Computed values

optB88-vdW//rev-vdW-DF2 gives the dissociation of adsorbed Ta(HBr)NBr to adsorbed TaNBr and HBr on N-terminated ε-TaN(10-11) (remark: the same calculation in rev-vdW-DF2 missed its lab check) a transition-state energy relative to the adsorbed reactant of 0.27 eV.